| Formula | Symmetry | Theory | Result |
|---|---|---|---|
| C₁₄H₁₄O₂S₂ | P1̄, No. 2 | r2SCAN+rVV10 | formation energy per atom -0.13 eV/atom |
| Ru₂Rh | Cm, No. 8 | r²SCAN | interband contribution to ε2 at 0.5 eV 153; interband contribution to ε2 at 0.75 eV 94; interband contribution to ε2 at 1 eV 64; interband contribution to ε2 at 1.25 eV 54; interband contribution to ε2 at 1.5 eV 52; interband contribution to ε2 at 2 eV 51 |
| yttrium metaborate | Ibam, No. 72 | r2SCAN shifted to the HSE06 gap | direct absorption onset at α = 1 μm⁻¹ 7.64 eV; computed blueshift of the absorption onset from the bandgap 0.71 eV; direct absorption onset at α = 10 μm⁻¹ 7.90 eV; direct-transition absorption coefficient α(589 nm) 0.00 per μm; ideal solar cell efficiency for a 0.5 μm thick absorber with direct absorption only 0.0 % |
| barium pyroborate | P2₁/c, No. 14 | r²SCAN | cell volume per atom 15.7 Å³ per atom |
| EuZn2Ge2 | P4/nmm | r²SCAN | mean Bader charge on europium atoms 1.34 e; mean Bader charge on zinc atoms 0.08 e; mean Bader charge on germanium atoms -0.75 e |
| Ba₂Sr(BO₃)₂ | C2/m, No. 12 | r²SCAN | band gap pressure coefficient 36.3 meV/GPa; computed bandgap volume deformation potential αV -2.78 eV; computed slope of the minimum direct gap vs. ln(V/V0) -2.78 eV; incompressibility K 76.5 GPa |
| Ba₄Cu₃In | Pmm2, No. 25 | r²SCAN | spectral width of the hyperbolic regime 0.00 eV; interband ε2 averaged over 800–2500 nm 26 |
| NbMnCo | Imma | r²SCAN | log-log slope of magnetic moment versus volume 1.88; incompressibility K 177 GPa |